{"compound": "wurtzite zinc monoxide", "space_group": "P6₃mc", "system": "(Sn_Zn–Hᵢ) defect complex, charge +1, atom: Zn with 4 O at 1.94 to 2.03 Å, 2.3 Å from the defect", "method": "r2SCAN", "net Bader charge on Zn in the ground state [e]": 1.26, "shift in the QTAIM atomic charge of Zn from its value in the defect-free crystal [e]": -0.01}
{"compound": "single Zn atom on freestanding 1H-phase TaS₂ monolayer with two S vacancies on opposite faces at nearest sites", "system": "relaxed adsorption geometry", "method": "rev-vdW-DF2", "Bader charge on the Zn atom [e]": 0.21, "atomic moment of zinc by Hirshfeld analysis [Bohr magnetons]": 0.00, "total magnetisation [Bohr magnetons]": 0.22, "minimum Zn–Ta distance [Å]": 2.81}
{"compound": "clean surface of InGaZnO₄ in the amorphous phase", "system": "surface Zn atom (bonded to 3 O, and to N of the adsorbate; 1.6 Å below the adsorbate-free surface's top heavy atom) beside reacted Ti(NMe2)4 (split into C6H18N3Ti (on O and Zn) and C2H6N (on Ga)), adsorbed at an areal density of 0.86/nm²", "method": "r2SCAN on r2SCAN+rVV10 geometries", "remark": "one small patch, and a learned potential made the glass; other products may be lower", "net Bader charge of the zinc atom in the ground state [e]": 1.27, "final-state Bader charge of Zn, including the core-hole charge [e]": 1.85}
{"compound": "Zn adatom on free-standing single-layer hexagonal BN with an SW defect", "system": "in its adsorbed configuration, reached from the upper face", "method": "r2SCAN+rVV10", "remark": "the atom heals the defect", "Bader charge on the Zn atom [e]": 0.02, "atomic moment of zinc by Hirshfeld analysis [Bohr magnetons]": 0.00, "total magnetisation [Bohr magnetons]": 0, "minimum Zn–B distance [Å]": 3.48, "minimum Zn–N distance [Å]": 3.50}
{"compound": "an extra Zn atom in amorphous Si3N4", "system": "charge 0, mean over cells", "method": "r2SCAN", "remark": "a learned potential made the glass; the guest binds to a flaw of the glass in some cells", "Zn Bader charge, initial configuration of migration [e]": 0.90, "total magnetization at the starting point of the migration path [Bohr magnetons]": 0, "closest-atom distance from Zn at the starting site for migration [Å]": 1.95, "strain energy of the amorphous host at the initial state of the hop [eV]": 3.50}
{"compound": "one Zn atom on free-standing monolayer 1H-MoSe2 with two Se vacancies, one in each face and as close as they can be", "system": "where it lands", "method": "r2SCAN+rVV10", "Bader charge on the Zn atom [e]": 0.29, "atomic moment of zinc by Hirshfeld analysis [Bohr magnetons]": 0.00, "total magnetisation [Bohr magnetons]": 0, "minimum Zn–Mo distance [Å]": 2.57}
{"compound": "BN", "space_group": "F-43m", "system": "Zn on B's site at the coherent twin boundary on (111), a rotation twin, charge -1", "method": "r2SCAN", "Q_Bader(Zn), site nearest the fault plane [e]": 1.14, "nearest-neighbour distance of Zn at the site closest to the fault plane [Å]": 1.817, "net atomic charge of Zn from Bader analysis, far from the fault [e]": 1.14, "shortest interatomic distance to Zn at a site far from the fault [Å]": 1.815}
{"compound": "TiAlN₂", "space_group": "I4₁/amd", "system": "vacancy-assisted zinc migration, alloy with ordered site occupancy, diffusing atom at a N lattice site, forming a pair with a missing N atom", "method": "r2SCAN", "Bader charge on Zn at the saddle point [e]": -0.94, "local magnetic moment on Zn in the transition state [Bohr magnetons]": 0.0, "saddle-point relaxation volume [Å³]": 18.7, "d_min(Zn-N) at the TS [Å]": 1.82, "d_min(Zn-Ti) at the TS [Å]": 2.27, "d_min(Zn-Al) at the TS [Å]": 2.28}
{"compound": "molybdenum", "space_group": "Im3̄m", "system": "Zn substituting for Mo at the unstable stacking fault for 1/2[11̄1] slip on (110)", "method": "r2SCAN", "Q_Bader(Zn), site nearest the fault plane [e]": -0.22, "nearest-neighbour distance of Zn at the site closest to the fault plane [Å]": 2.708, "net atomic charge of Zn from Bader analysis, far from the fault [e]": -0.14, "shortest interatomic distance to Zn at a site far from the fault [Å]": 2.759, "ΔV_rel at a site remote from the fault plane [Å³]": -1.7}
{"compound": "one Zn atom on free-standing graphene with a six-atom hole (one ring) whose 6 rim atoms each carry one H", "system": "where it lands", "method": "r2SCAN+rVV10", "Bader charge on the Zn atom [e]": 0.06, "atomic moment of zinc by Hirshfeld analysis [Bohr magnetons]": 0.00, "total magnetisation [Bohr magnetons]": 0, "minimum Zn–H distance [Å]": 3.06, "minimum Zn–C distance [Å]": 3.67}
{"compound": "an extra Zn atom in densified amorphous SiO2", "system": "charge 0, mean over cells", "method": "r2SCAN", "remark": "the glass is a bond-switching model", "Zn Bader charge, initial configuration of migration [e]": 0.47, "total magnetization at the starting point of the migration path [Bohr magnetons]": 0, "closest-atom distance from Zn at the starting site for migration [Å]": 2.47, "strain energy of the amorphous host at the initial state of the hop [eV]": 2.78}
{"compound": "titanium(IV) carbide", "space_group": "Fm3̄m", "system": "Zn_Ti defect", "method": "r2SCAN", "Bader charge on Zn [e]": 1.03, "μ(Zn) [Bohr magnetons]": 0.0, "relaxation volume [Å³]": 1.8, "minimum Zn-C distance [Å]": 2.23}
{"compound": "one additional Zn atom in a low-density amorphous SiO₂ network", "system": "net charge +1, mean of per-cell minimum-energy sites", "method": "r2SCAN", "remark": "the glass is a bond-switching model", "Bader charge on the Zn atom [e]": 0.81, "total magnetisation [Bohr magnetons]": 1}
{"compound": "bare Rh(111)", "system": "Zn atom (in C2H5Zn; bonded to C, and to 3 Rh of the surface) of reacted ZnEt2 (split into C2H5Zn (on Rh) and C2H5 (on Rh)), coverage 1.01 per nm²", "method": "r2SCAN on r2SCAN+rVV10 geometries", "remark": "other products may be lower", "net Bader charge of the zinc atom in the ground state [e]": 0.57, "final-state Bader charge of Zn, including the core-hole charge [e]": 0.91, "extra electrons in the adsorbate's Bader volumes with the core hole relative to the ground state (overestimate of charge transfer)": 0.72}
{"compound": "indium mononitride", "space_group": "P6₃mc", "system": "Zn replacing In at the I1 fault, (0001) plane,, q = -1", "method": "r2SCAN", "Q_Bader(Zn), site nearest the fault plane [e]": 1.12, "nearest-neighbour distance of Zn at the site closest to the fault plane [Å]": 2.077, "net atomic charge of Zn from Bader analysis, far from the fault [e]": 1.12, "shortest interatomic distance to Zn at a site far from the fault [Å]": 2.077}
{"compound": "hafnium(III) nitride", "space_group": "Fm3̄m", "system": "Zn_N defect", "method": "r2SCAN", "Bader charge on Zn [e]": -1.80, "μ(Zn) [Bohr magnetons]": 0.0, "relaxation volume [Å³]": 12.9, "minimum Zn-Hf distance [Å]": 2.40}